First-principles data

| formula | system | functional | remark | result |
|---|---|---|---|---|
| unsupported 2-cation-layer HfO2 (101) slab cleaved from the tetragonal P42/nmc phase | indices defined for lattice constants 3.6, 3.6, 5.2 Å, nothing adsorbed | r²SCAN+rVV10 | the same calculation in HSE06 missed its lab check; the k-mesh can miss a band edge | IE from the bulk valence band edge (two-face mean) 7.73 eV |
| unsupported 8-cation-layer ZrO2 (112) slab cleaved from the tetragonal P42/nmc phase | planes indexed using lattice constants 3.6, 3.6, 5.2 Å, after adsorption of 1 NH3 on each face of the 37 Å² cell | r²SCAN+rVV10 | the same calculation in HSE06 missed its lab check; it may have no barrier to the lower form; sensitive to the arrangement of H; only metastable; the k-mesh can miss a band edge | ionisation energy from the bulk band edge (face with the higher vacuum level) 7.40 eV; ionisation potential from the bulk valence band maximum at the lower-vacuum-level face 7.27 eV |
| a free-standing (110) film of 8 cation layers cut from monoclinic (P21/c) Hf0.5Zr0.5O2 | Hf and Zr in alternate planes, with 1 × (O replaced by 2 F) on each face per 38 Å² cell | r²SCAN+rVV10 | not checked against measurements; the k-mesh can miss a band edge | ionisation energy on the higher-vacuum-level side 8.30 eV; ionisation potential referenced to the lower of the two faces' vacuum levels 8.26 eV; electron affinity (EA) at the higher-vacuum-level face 3.97 eV; lower-vacuum-level-side electron affinity 3.93 eV; calculated band gap (counting any surface states) 4.33 eV |